Simulation summary

Zn2Rh2La (I4/mmm)
functional: PBE
volume: 18.9 Å³ per atom

PbPdF4 (I4/mcm)
functional: r²SCAN+rVV10
volume: 15.4 Å³ per atom

LuO(OH) (P-421m)
functional: r²SCAN+D4
volume: 9.8 Å³ per atom

rhombohedral CsGeBr3 (R3m)
functional: PBE
volume: 38.2 Å³ per atom

Sn2RbCsI6 (Imm2)
functional: HSEsol
volume: 45.5 Å³ per atom

RhPdKF6 (P4mm)
functional: HSE06
volume: 15.8 Å³ per atom

YOBr (I4/mmm)
functional: r²SCAN+D3
volume: 22.9 Å³ per atom

HfHgLi2F8 (I-4)
functional: r2SCAN
volume: 11.6 Å³ per atom

Sn2Zr5Sb2 (Cmcm)
functional: r2SCAN
volume: 22.3 Å³ per atom

GaSCl (Pca21)
functional: r²SCAN+rVV10
volume: 23.6 Å³ per atom

NbCrMg2O6 (R3)
functional: r²SCAN+rVV10
volume: 10.3 Å³ per atom

ScFeZn4O7 (R3m)
functional: r²SCAN+U
volume: 11.7 Å³ per atom